Calculated properties

formula; symmetry; system; theory; remark; result
Y2PCl3; P4/mmm, No. 123; -1.5% biaxial strain in the (100) plane; PBEsol; -; volume 25 Å³/atom
rock-salt GeC; Fm-3m; -; PBEsol; -; volume 10 Å³/atom
scandium yttrium nitride ScYN2; P3m1, No. 156; -; PBEsol; -; static permittivity 17
CSi3; R3m, No. 160; -; PBEsol; -; "density of states within about 0.2 eV of the Fermi level 0.215 states/eV per atom; mean Fermi velocity 7.587 10⁵ m/s"
Mn-Fe-Co compound Mn2FeCo; Pmm2, No. 25; +1% uniaxial strain along [001]; LDA; doubtful; computed band gap 0.0 eV
PbGeSi2O8; C2; -; HSE06@PBE; -; computed band gap 3.7 eV
Fe-Au-Ni compound Fe2Au3Ni3; P-4m2, No. 115; -; vdW-DF-cx; -; volume 13 Å³/atom
In6Ga2Se5S3; Pm, No. 6; -1.6% biaxial strain in the (001) plane; PBE+D3(BJ); -; "hole mass (harmonic mean over directions) 0.247 m_e; energy relative to the unstrained cell 4.016 meV/atom; mean in-plane stress, positive in tension -1.482 GPa"
InCl3 (indium(III) chloride); -; two-dimensional crystal; PBE; -; ionization energy 8.2 eV
Ru-Cu-Ni compound Ru2CuNi; Pmmm, No. 47; -; PET-OMat-S (machine-learned potential); -; "shear modulus (Hill average) 79.98 GPa; Young's modulus (Hill average) 214.7 GPa; Poisson's ratio (Hill average) 0.342; longitudinal speed of sound in a polycrystal 5.593 km/s; transverse speed of sound in a polycrystal 2.741 km/s; elastic Debye temperature 393.4 K"
SiGe7; P-43m, No. 215; -1% biaxial strain in the (110) plane; GFN1-xTB (tight binding); -; volume 24 Å³/atom
AlB2N2P; Cm, No. 8; -1.5% uniaxial strain along [001]; PET-MAD-S 1.6+D3(BJ) (machine-learned potential); -; lowest optical phonon at the zone centre (negative if imaginary) 174.5 cm⁻¹